Computed values

r2SCAN meta-GGA gives Ca2PdPt4Sb3 (P-4m2) a zz component of the Ca electric-field-gradient tensor in its principal axis system of 0.94 ×10²¹ V/m², a ηQ(Ca) of 0.47, a modulus of the calcium nuclear quadrupole coupling e²Qq/h of 0.926 MHz, a max. NQR freq. (Ca) of 0.194 MHz, a zz component of the Pd electric-field-gradient tensor in its principal axis system of -0.65 ×10²¹ V/m² and a ηQ(Pd) of 0.00.
r2SCAN+rVV10 predicts that PbInCl3 (R-3) has a zz component of the Cl electric-field-gradient tensor in its principal axis system of 4.42 ×10²¹ V/m², a ηQ(Cl) of 0.81, a modulus of the chlorine nuclear quadrupole coupling e²Qq/h of 8.74 MHz and a max. NQR freq. (Cl) of 4.83 MHz.
r2SCAN meta-GGA predicts that Sc2Pt2Sn (C2/c) has a zz component of the Sc electric-field-gradient tensor in its principal axis system of -1.47 ×10²¹ V/m², a ηQ(Sc) of 0.78, a modulus of the scandium nuclear quadrupole coupling e²Qq/h of 7.83 MHz, a max. NQR freq. (Sc) of 1.57 MHz, a zz component of the Sn electric-field-gradient tensor in its principal axis system of -3.03 ×10²¹ V/m² and a ηQ(Sn) of 0.01.
r2SCAN+U gives Sr2FeO3F (P4/nmm) a zz component of the Fe electric-field-gradient tensor in its principal axis system of 5.15 ×10²¹ V/m², a ηQ(Fe) of 0.00, a zz component of the F electric-field-gradient tensor in its principal axis system of -1.04 ×10²¹ V/m² and a ηQ(F) of 0.00.
r2SCAN meta-GGA gives Sc3SiC (Cmcm) a zz component of the Si electric-field-gradient tensor in its principal axis system of 4.33 ×10²¹ V/m², a ηQ(Si) of 0.22, a zz component of the C electric-field-gradient tensor in its principal axis system of 0.25 ×10²¹ V/m² and a ηQ(C) of 0.08.
r2SCAN meta-GGA gives HfCuZn (Immm) a zz component of the Hf electric-field-gradient tensor in its principal axis system of -10.5 ×10²¹ V/m², a ηQ(Hf) of 0.02, a modulus of the hafnium nuclear quadrupole coupling e²Qq/h of 852 MHz, a max. NQR freq. (Hf) of 183 MHz, a zz component of the Cu electric-field-gradient tensor in its principal axis system of 5.68 ×10²¹ V/m² and a ηQ(Cu) of 0.10.
r2SCAN meta-GGA predicts that MgZr4Pd5 (P4/mmm) has a zz component of the Mg electric-field-gradient tensor in its principal axis system of -0.13 ×10²¹ V/m², a ηQ(Mg) of 0.00, a modulus of the magnesium nuclear quadrupole coupling e²Qq/h of 0.616 MHz and a max. NQR freq. (Mg) of 0.185 MHz.
r2SCAN+U predicts that SrCaCr(PO4)2 (P-1) has a zz component of the Sr electric-field-gradient tensor in its principal axis system of 3.11 ×10²¹ V/m², a ηQ(Sr) of 0.56, a modulus of the strontium nuclear quadrupole coupling e²Qq/h of 23.0 MHz, a max. NQR freq. (Sr) of 3.73 MHz, a zz component of the Ca electric-field-gradient tensor in its principal axis system of -1.58 ×10²¹ V/m² and a ηQ(Ca) of 0.34.
r2SCAN meta-GGA predicts that Li3Mn2HfSe6 (C2/m) has a zz component of the Mn electric-field-gradient tensor in its principal axis system of -0.24 ×10²¹ V/m², a ηQ(Mn) of 0.06, a modulus of the manganese nuclear quadrupole coupling e²Qq/h of 1.91 MHz, a max. NQR freq. (Mn) of 0.572 MHz, a zz component of the Hf electric-field-gradient tensor in its principal axis system of -1.30 ×10²¹ V/m² and a ηQ(Hf) of 0.53.
r2SCAN+rVV10 gives Co2MnTe6 (C2/m) a zz component of the Co electric-field-gradient tensor in its principal axis system of 1.11 ×10²¹ V/m², a ηQ(Co) of 0.62, a modulus of the cobalt nuclear quadrupole coupling e²Qq/h of 11.3 MHz, a max. NQR freq. (Co) of 2.32 MHz, a zz component of the Mn electric-field-gradient tensor in its principal axis system of 1.06 ×10²¹ V/m² and a ηQ(Mn) of 0.75.
r2SCAN meta-GGA predicts that NaLu(CO3)2 (C2/c) has a zz component of the Na electric-field-gradient tensor in its principal axis system of -0.74 ×10²¹ V/m², a ηQ(Na) of 0.86, a modulus of the sodium nuclear quadrupole coupling e²Qq/h of 1.87 MHz, a max. NQR freq. (Na) of 1.05 MHz, a zz component of the Lu electric-field-gradient tensor in its principal axis system of 8.74 ×10²¹ V/m² and a ηQ(Lu) of 0.54.
r2SCAN meta-GGA predicts that Ti3MnFe4 (P4/mmm) has a zz component of the Mn electric-field-gradient tensor in its principal axis system of 3.87 ×10²¹ V/m², a ηQ(Mn) of 0.00, a modulus of the manganese nuclear quadrupole coupling e²Qq/h of 30.8 MHz and a max. NQR freq. (Mn) of 9.25 MHz.